Relaxed structures from a DFT study of interstitial O near the interface of amorphous Al2O3 on amorphous InGa3Zn2O8

They can include metastable forms and reference structures, such as a clean host or a free molecule. Learned potentials proposed many of the starting structures, and made any amorphous part.

A periodic cell (Al52Ga30In10O159Zn20, charge -1, net moment 1 μB), relaxed in r2SCAN:
271
Lattice="11 0 0 0 11 0 0 0 25.3497" pbc="T T T"
Ga 8.366 3.892 0.231
O 7.864 9.361 0.242
O 0.284 9.895 0.283
In 2.509 3.891 0.434
Zn 7.569 0.32 0.71
Zn 3.606 0.677 0.687
O 5.634 7.181 0.785
Ga 9.586 9.077 0.936
Ga 5.539 5.217 0.964
Ga 3.413 7.325 1.012
O 5.773 3.175 1.208
O 8.946 5.449 1.173
O 3.681 5.459 1.159
O 1.5 7.717 1.207
In 10.977 6.175 1.26
O 8.985 2.808 1.61
O 2.982 2.286 1.685
Zn 10.929 2.851 1.703
O 3.29 10.097 1.724
O 0.359 0.969 1.771
Zn 1.437 9.719 1.904
O 8.991 10.547 2.133
O 6.274 0.338 2.173
O 0.782 4.45 2.334
O 9.869 7.787 2.343
Ga 6.041 2.082 2.62
O 6.009 5.478 2.802
Zn 8.308 6.39 2.785
O 3.919 7.809 2.774
O 7.268 7.981 3.121
Ga 10.285 0.364 3.18
Zn 8.702 3.666 3.276
Ga 5.622 7.268 3.283
Ga 3.849 9.844 3.444
Ga 2.823 2.002 3.467
In 7.293 10.001 3.461
O 0.389 9.823 3.614
O 7.298 2.437 3.921
O 4.652 2.516 3.871
Zn 4.787 4.553 3.922
O 0.97 6.706 3.871
Ga 10.733 8.058 3.967
O 2.867 0.33 4.128
Ga 1.276 4.798 4.084
O 10.021 1.859 4.288
O 8.727 5.224 4.315
Zn 2.817 7.118 4.336
O 5.425 9.749 4.373
O 1.758 2.936 4.592
O 3.115 5.192 4.679
O 8.693 10.671 4.897
O 2.968 8.9 5.036
O 5.154 7.195 5.125
Zn 1.624 10.33 5.146
Ga 8.313 1.512 5.205
Ga 5.476 2.416 5.579
O 5.909 4.223 5.626
O 10.067 7.986 5.648
O 0.53 4.702 5.827
Zn 10.7 2.916 5.881
Ga 4.655 8.834 5.957
O 6.652 1.101 6.069
In 7.815 4.971 6.224
Zn 4.813 5.847 6.397
O 8.75 2.855 6.494
In 2.44 3.858 6.554
Zn 10.769 6.319 6.632
O 4.039 2.418 6.749
In 9.128 9.547 6.67
O 0.603 10.287 6.721
O 4.566 10.431 6.968
O 7.096 9.12 7.156
Ga 6.347 10.786 7.388
O 0.951 2.487 7.456
O 9.203 5.72 7.493
O 1.348 7.055 7.508
O 6.33 5.986 7.622
O 3.658 5.086 7.741
Zn 1.492 0.628 7.77
O 4.244 8.029 7.755
Ga 0.881 8.752 7.816
O 8.807 0.23 8.009
Ga 4.447 1.9 8.466
In 8.053 2.217 8.483
O 10.124 8.906 8.501
Ga 3.887 9.772 8.645
O 6.14 1.17 8.665
Zn 2.932 6.72 8.709
In 6.214 7.784 8.76
O 3.159 0.69 8.862
Ga 5.454 4.808 8.94
O 2.077 9.451 8.98
O 7.135 3.995 9.087
Ga 0.382 2.757 9.259
Zn 8.81 5.144 9.285
O 9.649 3.223 9.52
O 0.261 0.84 9.607
O 5.553 9.687 9.553
O 4.494 3.275 9.676
Ga 9.62 10.885 9.697
O 1.641 4.004 9.77
O 4.886 6.292 9.93
O 7.84 7.23 9.942
Ga 9.544 7.895 9.944
O 10.219 6.252 10.284
Zn 1.923 0.024 10.36
Zn 6.383 0.196 10.516
O 8.265 0.98 10.486
O 2.286 6.988 10.691
Ga 3.064 3.349 10.831
O 9.8 9.476 10.982
In 0.871 5.456 11.184
O 2.284 1.764 11.388
O 3.073 9.89 11.384
In 9.099 2.583 11.663
Ga 4.318 6.425 11.714
Zn 7.75 6.311 11.753
O 10.978 3.57 11.935
O 5.484 0.968 11.972
O 3.425 4.739 12.001
Ga 2.236 8.402 11.969
O 8.24 4.495 12.133
O 6 6.977 12.341
Zn 3.678 0.336 12.543
O 10.265 1.152 12.824
Ga 1.066 1.581 12.823
Ga 9.832 9.104 12.832
O 8.46 7.855 12.922
O 3.471 7.505 13.035
O 0.623 8.333 12.986
O 0.628 5.661 13.291
Ga 6.005 1.974 13.441
O 3.971 2.095 13.409
O 1.839 0.035 13.475
Ga 6.693 8.262 13.516
O 7.968 2.138 13.607
O 6.026 3.821 13.706
Al 0.037 4.068 13.65
Zn 4.043 4.069 13.723
Al 7.83 4.103 13.825
O 6.579 10.043 13.805
O 1.27 2.89 14.077
Al 0.709 7.073 14.284
O 9.707 10.055 14.387
Ga 9.417 0.995 14.568
O 9.554 4.033 14.59
O 7.538 5.644 14.78
Al 3.739 7.503 14.855
O 4.185 5.687 15.008
O 5.755 7.602 15.073
O 3.336 9.324 15.094
Al 1.969 10.498 15.118
O 5.674 1.424 15.259
O 2.08 6.806 15.305
O 10.323 7.321 15.31
Al 6.536 10.871 15.329
O 3.267 3.434 15.617
Al 5.887 5.753 15.559
Al 8.773 6.528 15.752
O 8.147 0.335 15.949
O 10.556 1.916 15.896
Al 1.493 2.535 15.851
Al 2.571 5.14 15.905
Al 9.932 9.046 15.895
O 2.304 0.957 16.042
O 8.27 8.255 16.089
O 0.656 9.688 16.053
Al 4.812 2.71 16.207
O 0.859 4.296 16.169
Al 9.894 3.592 16.392
O 5.843 4.144 16.5
O 5.755 9.823 16.501
Al 6.58 8.218 16.717
Al 4.079 9.413 16.709
O 8.163 2.887 16.948
O 9.05 5.201 16.934
O 4.101 7.693 17.002
O 6.743 6.385 17.15
Al 7.377 4.433 17.353
Al 8.059 1.23 17.482
O 2.705 5.344 17.648
O 4.369 1.956 17.702
O 2.943 10.213 17.678
O 1.614 2.532 17.83
Al 1.173 9.639 17.782
Al 2.748 1.036 17.939
O 10.375 3.477 18.238
Al 1.245 4.364 18.226
Al 2.951 7.018 18.158
O 1.478 7.977 18.242
O 10.268 9.132 18.164
O 6.622 0.633 18.336
O 6.902 8.553 18.448
O 9.433 0.838 18.532
O 0.962 0.211 18.625
Al 0.003 1.823 18.579
O 0.195 5.758 18.599
Al 7.323 6.854 18.909
Al 9.547 5.071 18.96
Al 10.826 7.46 18.964
O 7.585 4.793 19.08
O 9.065 6.881 19.095
Al 5.214 1.568 19.23
Al 6.466 10.084 19.364
Al 9.536 10.261 19.376
O 3.479 0.94 19.706
O 4.83 9.37 19.7
O 3.547 6.841 19.795
O 1.95 4.263 20.041
O 6.041 2.936 20.138
O 6.048 6.463 20.089
O 8.031 10.047 20.242
O 0.542 1.897 20.298
Al 1.063 0.153 20.506
Al 6.235 4.723 20.515
O 5.821 0.488 20.64
O 2.184 9.741 20.618
O 9.857 4.715 20.69
O 0.262 7.512 20.691
Al 4.995 7.84 20.666
Al 3.855 10.476 20.698
Al 3.011 5.499 20.787
O 10.508 10.342 20.816
Al 1.398 3.061 21.23
O 4.446 4.628 21.391
Al 6.649 1.852 21.483
Al 0.125 5.836 21.531
Al 1.814 8.145 21.544
O 6.326 8.548 21.697
O 1.885 6.249 21.922
O 3.675 8.2 21.916
Al 7.685 9.552 21.911
O 8.33 2.346 21.989
O 7.264 4.889 22.038
Al 8.953 4.221 22.155
O 1.101 0.386 22.31
O 2.768 2.46 22.257
O 0.502 3.989 22.402
O 4.006 10.934 22.504
Al 10.711 10.17 22.617
Al 4.205 3.416 22.665
O 9.179 9.051 22.746
O 9.871 6.038 22.783
O 7.193 0.078 22.885
O 5.703 2.483 22.852
Al 2.573 0.838 23.058
O 0.897 8.814 23.056
Al 8.515 1.341 23.467
Al 6.651 5.766 23.459
O 5.073 6.38 23.503
Al 4.291 7.907 23.508
Al 5.464 10.79 23.545
Al 9.322 7.469 23.568
O 10.022 0.475 23.899
O 9.322 3.78 23.951
Al 0.088 3.977 24.075
O 7.656 7.1 24.073
O 5.443 9.14 24.199
O 4.095 3.494 24.431
O 2.159 0.573 24.717
O 2.954 8.009 24.657
Al 5.756 2.602 24.768
O 6.695 4.569 24.838
Al 1.126 8.381 24.796
O 5.172 0.872 24.906
O 7.584 1.918 24.873
O 0.97 5.172 25.011
O 10.335 7.697 25.012
O 0.553 2.603 25.096
Al 6.65 8.184 25.095
Al 0.445 0.754 25.239

A periodic cell (Al52Ga30In10O159Zn20, charge -2), relaxed in r2SCAN:
271
Lattice="11 0 0 0 11 0 0 0 25.3497" pbc="T T T"
Ga 8.353 3.876 0.223
O 7.852 9.348 0.245
O 0.27 9.893 0.276
In 2.503 3.891 0.413
Zn 7.552 0.307 0.703
Zn 3.598 0.686 0.688
O 5.673 7.18 0.846
Ga 9.574 9.071 0.935
Ga 5.539 5.222 0.955
Ga 3.363 7.318 1.034
O 5.768 3.173 1.203
O 8.921 5.435 1.181
O 3.676 5.461 1.151
O 1.469 7.715 1.218
In 10.948 6.166 1.256
O 8.974 2.797 1.605
O 2.973 2.3 1.684
Zn 10.925 2.851 1.698
O 3.285 10.105 1.728
O 0.347 0.965 1.757
Zn 1.429 9.747 1.891
O 8.979 10.538 2.133
O 6.277 0.341 2.183
O 0.753 4.456 2.349
O 9.856 7.778 2.342
Ga 6.044 2.087 2.617
O 6.002 5.469 2.807
Zn 8.297 6.39 2.8
O 3.897 7.815 2.779
Ga 10.274 0.362 3.17
Ga 5.609 7.268 3.249
O 7.263 7.979 3.173
Zn 8.706 3.665 3.27
Ga 2.828 2.02 3.467
Ga 3.839 9.853 3.451
In 7.287 10.003 3.481
O 0.386 9.829 3.602
O 7.29 2.442 3.935
O 4.658 2.525 3.874
Zn 4.787 4.56 3.934
O 0.985 6.716 3.889
Ga 10.738 8.061 3.954
O 2.858 0.345 4.118
Ga 1.272 4.809 4.092
O 10.024 1.869 4.264
O 8.735 5.216 4.316
Zn 2.828 7.127 4.387
O 5.412 9.782 4.389
O 1.755 2.943 4.591
O 3.115 5.188 4.684
O 8.707 10.685 4.893
O 2.956 8.93 5.047
O 5.111 7.222 5.113
Zn 1.608 10.365 5.141
Ga 8.33 1.521 5.207
Ga 5.513 2.433 5.572
O 5.934 4.246 5.633
O 10.044 7.986 5.616
O 0.542 4.702 5.842
Zn 10.743 2.893 5.864
Ga 4.637 8.865 5.973
O 6.676 1.113 6.092
In 7.845 4.972 6.239
Zn 4.837 5.871 6.395
O 8.787 2.855 6.49
In 2.462 3.867 6.56
Zn 10.792 6.349 6.612
O 4.077 2.44 6.745
In 9.174 9.573 6.674
O 0.589 10.298 6.706
O 4.565 10.462 6.991
O 7.132 9.163 7.172
O 0.992 2.446 7.429
O 1.422 7.074 7.421
Ga 6.346 10.8 7.416
O 9.238 5.733 7.488
O 6.343 6.041 7.623
O 3.681 5.114 7.735
Zn 1.527 0.57 7.841
O 4.256 8.07 7.792
Ga 0.927 8.75 7.788
O 8.934 0.252 8.035
O 10.168 8.808 8.42
Ga 4.508 1.934 8.458
In 8.093 2.212 8.484
O 6.189 1.189 8.685
Zn 2.944 6.73 8.721
Ga 3.907 9.823 8.693
In 6.228 7.835 8.769
O 3.215 0.764 8.924
Ga 5.501 4.856 8.93
O 2.072 9.584 8.919
O 7.18 4.02 9.014
Ga 0.42 2.776 9.206
Zn 8.853 5.134 9.274
O 9.695 3.233 9.501
O 4.562 3.327 9.648
O 5.588 9.744 9.562
O 0.343 0.894 9.682
O 1.665 4.026 9.718
Ga 9.681 10.95 9.744
O 7.845 7.283 9.929
Ga 9.567 7.895 9.888
O 4.886 6.296 9.972
O 10.186 6.243 10.306
Zn 2.022 0.129 10.465
O 8.309 1.013 10.497
Zn 6.372 0.248 10.619
O 2.132 7.081 10.578
Ga 3.104 3.399 10.749
O 9.878 9.48 10.911
In 0.887 5.497 11.187
O 3.117 9.943 11.429
O 2.463 1.852 11.514
In 9.183 2.603 11.645
Zn 7.878 6.313 11.712
Ga 4.455 6.316 11.8
O 0.087 3.61 11.944
Ga 2.265 8.421 11.918
O 5.525 1.093 12.043
O 3.383 4.729 11.993
O 8.365 4.499 12.08
O 6.114 6.806 12.427
Zn 3.774 0.489 12.731
O 10.355 1.218 12.794
Ga 1.126 1.661 12.835
O 8.527 7.841 12.844
Ga 9.885 9.086 12.754
O 3.513 7.487 12.927
O 0.673 8.382 13.014
O 0.621 5.751 13.313
O 1.9 0.13 13.5
Ga 6.063 2.061 13.553
O 8.057 2.176 13.585
Ga 6.786 8.155 13.593
Zn 3.41 3.815 13.748
O 6.164 3.982 13.694
Al 0.094 4.142 13.658
Al 7.985 4.139 13.785
O 6.64 9.939 13.792
O 4.206 2.121 14.05
O 1.406 3.014 14.073
O 9.685 10.113 14.229
Al 0.646 7.145 14.366
Ga 9.463 1.04 14.527
O 9.628 4.032 14.57
O 7.626 5.671 14.731
Al 3.729 7.435 14.737
O 4.032 5.566 14.784
Al 5.821 5.332 14.944
O 5.654 7.422 14.999
O 3.253 9.264 15.064
Al 1.91 10.499 15.124
O 2.067 6.85 15.335
Al 6.685 10.735 15.339
O 6.074 1.377 15.374
O 10.219 7.411 15.355
O 10.592 1.953 15.837
Al 9.733 9.184 15.792
Al 1.49 2.579 15.924
O 3.132 3.487 15.858
Al 8.643 6.591 15.893
O 8.351 0.143 16.013
O 2.245 0.961 16.047
Al 4.727 2.551 15.959
Al 2.546 5.178 15.965
O 8.085 8.333 15.971
O 0.525 9.754 16.034
O 0.793 4.333 16.22
O 5.802 4.096 16.323
Al 9.907 3.622 16.397
O 5.707 9.759 16.424
Al 6.352 8.057 16.699
Al 4.03 9.405 16.654
O 8.171 2.89 16.891
O 9.078 5.189 16.942
O 4.209 7.712 17.089
O 6.924 6.365 17.159
Al 7.303 4.463 17.255
Al 8.067 1.228 17.431
O 4.377 1.847 17.564
O 2.877 10.186 17.626
O 2.662 5.414 17.697
Al 1.079 9.64 17.757
Al 2.735 1.02 17.903
O 1.585 2.525 17.873
Al 1.223 4.378 18.249
Al 2.964 7.072 18.183
O 1.459 7.99 18.229
O 10.245 9.132 18.242
O 6.641 0.603 18.3
O 10.358 3.465 18.262
O 6.846 8.534 18.404
O 0.934 0.199 18.648
O 9.409 0.861 18.559
Al 10.988 1.824 18.621
O 0.172 5.751 18.665
Al 9.505 5.048 18.943
Al 7.326 6.868 18.888
O 7.556 4.736 19.043
Al 10.805 7.465 18.979
Al 5.214 1.556 19.125
O 9.051 6.87 19.126
Al 6.457 10.058 19.303
Al 9.508 10.28 19.398
O 3.487 0.948 19.651
O 4.831 9.361 19.728
O 3.528 6.864 19.828
O 5.987 2.93 20.098
O 1.952 4.252 20.052
O 6.041 6.457 20.066
O 7.993 10.004 20.238
O 0.532 1.882 20.335
Al 1.044 0.136 20.519
Al 6.244 4.715 20.456
O 5.797 0.488 20.602
O 2.201 9.757 20.646
O 9.823 4.7 20.693
O 0.255 7.531 20.705
Al 4.985 7.829 20.678
Al 3.878 10.518 20.679
Al 2.997 5.5 20.791
O 10.472 10.36 20.846
Al 1.398 3.056 21.235
Al 6.603 1.859 21.435
O 4.436 4.641 21.404
Al 0.102 5.836 21.506
Al 1.815 8.142 21.549
O 6.31 8.487 21.753
O 1.862 6.238 21.923
O 3.664 8.169 21.947
Al 7.659 9.517 21.908
O 8.29 2.326 21.975
O 7.24 4.877 22.021
Al 8.922 4.194 22.141
O 1.087 0.368 22.335
O 2.765 2.441 22.255
O 0.498 3.979 22.401
O 4.009 10.932 22.505
Al 10.692 10.158 22.628
Al 4.197 3.409 22.65
O 5.689 2.469 22.839
O 9.873 6.031 22.787
O 9.16 9.037 22.751
O 7.173 0.038 22.892
Al 2.567 0.822 23.058
O 0.884 8.804 23.067
Al 8.476 1.309 23.445
Al 6.637 5.756 23.445
Al 4.28 7.898 23.531
O 5.065 6.373 23.592
Al 9.313 7.456 23.564
Al 5.454 10.773 23.555
O 9.994 0.468 23.902
O 9.303 3.777 23.94
Al 0.068 3.985 24.063
O 7.651 7.078 24.078
O 5.423 9.132 24.234
O 4.088 3.486 24.421
O 2.152 0.579 24.724
O 2.939 8.006 24.68
Al 5.749 2.599 24.757
O 6.686 4.552 24.827
Al 1.108 8.374 24.799
O 5.166 0.868 24.91
O 7.571 1.906 24.863
O 0.955 5.17 25.015
O 10.318 7.689 25.017
O 0.536 2.608 25.089
Al 6.644 8.164 25.098
Al 0.426 0.758 25.222

A periodic cell (Al52Ga30In10O159Zn20, net moment 2 μB), relaxed in r2SCAN:
271
Lattice="11 0 0 0 11 0 0 0 25.3497" pbc="T T T"
Ga 8.383 3.901 0.217
O 7.882 9.372 0.238
O 0.295 9.913 0.29
In 2.502 3.898 0.457
Zn 7.604 0.342 0.746
Zn 3.603 0.681 0.709
O 5.621 7.167 0.758
Ga 5.536 5.209 0.976
Ga 3.427 7.328 1.024
Ga 9.597 9.089 0.954
O 8.973 5.456 1.146
O 5.764 3.177 1.21
O 3.679 5.459 1.174
O 1.516 7.735 1.218
In 0 6.187 1.278
O 8.982 2.811 1.591
O 2.978 2.285 1.691
Zn 10.924 2.859 1.712
O 3.304 10.079 1.714
O 0.357 0.981 1.779
Zn 1.445 9.741 1.92
O 8.998 10.559 2.136
O 6.277 0.339 2.175
O 0.809 4.446 2.32
O 9.874 7.792 2.347
Ga 6.035 2.081 2.623
O 6.019 5.481 2.804
Zn 8.316 6.391 2.769
O 3.937 7.806 2.783
O 7.267 7.989 3.076
Ga 10.287 0.37 3.199
Zn 8.703 3.66 3.272
Ga 5.634 7.267 3.311
Ga 3.86 9.833 3.44
Ga 2.826 2.002 3.475
In 7.296 10.003 3.469
O 0.392 9.829 3.618
O 0.969 6.702 3.845
O 7.301 2.437 3.911
O 4.652 2.517 3.873
Zn 4.793 4.555 3.925
Ga 10.739 8.06 3.97
O 2.871 0.32 4.109
Ga 1.285 4.795 4.082
O 10.017 1.883 4.279
O 8.73 5.228 4.297
Zn 2.812 7.116 4.334
O 5.433 9.742 4.375
O 1.761 2.938 4.594
O 3.12 5.197 4.676
O 8.712 10.682 4.887
O 2.976 8.894 5.033
O 5.182 7.195 5.142
Zn 1.64 10.329 5.149
Ga 8.312 1.521 5.203
Ga 5.473 2.416 5.584
O 5.913 4.221 5.622
O 10.07 7.989 5.645
O 0.532 4.71 5.821
Zn 10.694 2.929 5.884
Ga 4.66 8.832 5.962
O 6.652 1.097 6.06
In 7.818 4.982 6.21
Zn 4.817 5.841 6.401
O 8.744 2.865 6.489
In 2.438 3.862 6.558
Zn 10.775 6.324 6.635
O 4.034 2.417 6.747
In 9.133 9.552 6.664
O 0.618 10.291 6.72
O 4.564 10.433 6.966
O 7.1 9.124 7.149
Ga 6.346 10.787 7.385
O 0.947 2.493 7.45
O 9.204 5.726 7.484
O 1.359 7.059 7.501
O 6.337 5.979 7.623
O 3.66 5.085 7.74
Zn 1.498 0.639 7.764
O 4.25 8.031 7.754
Ga 0.893 8.757 7.814
O 8.814 0.238 8.002
Ga 4.446 1.9 8.461
In 8.049 2.223 8.475
O 10.13 8.902 8.481
Ga 3.889 9.774 8.645
O 6.141 1.173 8.658
Zn 2.941 6.723 8.7
In 6.217 7.784 8.753
O 3.158 0.693 8.862
Ga 5.464 4.807 8.944
O 2.083 9.444 8.992
O 7.141 3.995 9.11
Ga 0.381 2.76 9.253
Zn 8.811 5.146 9.273
O 9.649 3.225 9.51
O 0.264 0.846 9.61
O 5.556 9.69 9.55
O 4.501 3.275 9.672
Ga 9.619 10.896 9.688
O 1.646 4.003 9.758
O 4.892 6.293 9.925
O 7.84 7.227 9.937
Ga 9.545 7.89 9.913
O 10.225 6.253 10.27
Zn 1.923 0.027 10.357
Zn 6.379 0.202 10.513
O 8.262 0.984 10.483
O 2.31 6.989 10.692
Ga 3.067 3.351 10.819
O 9.795 9.474 10.953
In 0.881 5.461 11.162
O 2.295 1.77 11.396
O 3.077 9.904 11.392
In 9.091 2.596 11.643
Zn 7.739 6.309 11.738
Ga 4.304 6.429 11.702
O 10.98 3.574 11.912
O 5.484 0.977 11.973
O 3.422 4.738 11.995
Ga 2.242 8.412 11.962
O 8.239 4.498 12.142
O 5.99 6.972 12.341
Zn 3.67 0.355 12.542
O 10.26 1.185 12.82
Ga 1.062 1.6 12.818
Ga 9.824 9.094 12.786
O 8.453 7.848 12.919
O 3.462 7.505 13.04
O 0.622 8.339 12.969
O 0.637 5.659 13.272
Ga 6.002 1.975 13.444
O 3.967 2.088 13.438
O 1.816 0.047 13.476
Ga 6.683 8.261 13.503
O 7.966 2.147 13.617
Al 0.022 4.075 13.62
O 6.018 3.822 13.723
Zn 4.034 4.068 13.712
Al 7.826 4.099 13.828
O 6.573 10.037 13.811
O 1.254 2.911 14.084
Al 0.72 7.071 14.255
O 9.691 10.069 14.327
Ga 9.408 1.015 14.55
O 9.559 4.055 14.595
O 7.535 5.631 14.798
Al 3.731 7.502 14.854
O 4.176 5.686 15.012
O 5.762 7.597 15.075
O 3.312 9.327 15.09
Al 1.941 10.497 15.111
O 5.683 1.424 15.267
O 2.068 6.803 15.31
O 10.323 7.321 15.27
Al 6.539 10.87 15.33
O 3.251 3.433 15.626
Al 5.879 5.748 15.555
Al 8.787 6.517 15.732
Al 1.479 2.532 15.85
Al 9.91 9.049 15.79
O 8.158 0.327 15.949
O 10.549 1.923 15.899
Al 2.568 5.138 15.904
O 2.282 0.948 16.046
O 8.283 8.247 16.088
O 0.612 9.692 16.061
Al 4.808 2.713 16.195
O 0.849 4.299 16.215
Al 9.899 3.602 16.392
O 5.835 4.147 16.514
O 5.755 9.823 16.509
Al 6.584 8.214 16.71
Al 4.071 9.425 16.694
O 8.169 2.898 16.946
O 9.069 5.221 16.953
O 4.098 7.702 16.978
O 6.746 6.383 17.165
Al 7.38 4.446 17.345
Al 8.068 1.235 17.476
O 4.361 1.943 17.683
O 2.693 5.351 17.653
O 2.923 10.197 17.68
O 1.601 2.518 17.837
Al 1.145 9.634 17.787
Al 2.737 1.026 17.928
Al 2.957 7.029 18.129
Al 1.24 4.345 18.212
O 1.464 7.959 18.244
O 6.631 0.643 18.345
O 10.369 3.477 18.26
O 10.284 9.117 18.252
O 6.927 8.553 18.446
O 9.431 0.838 18.546
O 0.957 0.204 18.644
Al 0.001 1.818 18.59
O 0.204 5.734 18.718
Al 7.327 6.853 18.911
Al 10.81 7.451 18.917
Al 9.532 5.031 19.003
O 7.593 4.779 19.085
Al 5.207 1.577 19.206
O 9.077 6.862 19.158
Al 6.473 10.08 19.347
Al 9.535 10.271 19.406
O 3.464 0.959 19.695
O 4.841 9.364 19.705
O 3.58 6.852 19.754
O 1.971 4.223 20.015
O 6.025 2.928 20.142
O 6.056 6.454 20.09
O 0.528 1.894 20.32
O 8.022 10.065 20.265
Al 1.077 0.154 20.516
Al 6.222 4.716 20.509
O 5.769 0.478 20.632
O 2.227 9.762 20.638
O 9.809 4.639 20.749
Al 3.027 5.484 20.675
O 0.264 7.512 20.722
Al 5.004 7.834 20.666
Al 3.914 10.527 20.694
O 10.534 10.299 20.834
Al 1.44 3.038 21.226
O 4.414 4.632 21.377
Al 6.599 1.823 21.49
Al 0.067 5.712 21.584
Al 1.882 8.252 21.607
O 1.807 6.331 21.718
O 6.328 8.521 21.708
O 3.687 8.151 21.94
Al 7.676 9.535 21.925
O 8.292 2.288 21.981
O 7.232 4.864 22.043
Al 8.842 4.082 22.143
O 1.107 0.392 22.319
O 2.792 2.44 22.254
O 0.623 4.056 22.405
O 4.01 10.914 22.518
Al 10.71 10.189 22.646
Al 4.201 3.433 22.678
O 9.183 9.054 22.75
O 9.914 6.083 22.826
O 7.162 0.061 22.885
O 5.692 2.491 22.857
Al 2.584 0.831 23.074
O 0.915 8.832 23.069
Al 8.484 1.293 23.477
Al 6.655 5.763 23.474
O 5.064 6.336 23.485
Al 4.319 7.878 23.534
Al 9.323 7.486 23.604
Al 5.451 10.773 23.581
O 10.012 0.47 23.896
O 9.33 3.766 23.901
Al 0.095 3.998 24.066
O 7.654 7.103 24.082
O 5.452 9.123 24.216
O 4.087 3.507 24.439
O 2.955 7.984 24.649
O 2.16 0.581 24.728
Al 5.746 2.603 24.779
O 6.709 4.561 24.84
Al 1.136 8.395 24.824
O 5.155 0.878 24.911
O 7.577 1.91 24.869
O 0.977 5.189 25.004
O 10.348 7.722 25.031
O 0.541 2.615 25.083
Al 6.667 8.189 25.126
Al 0.451 0.769 25.257
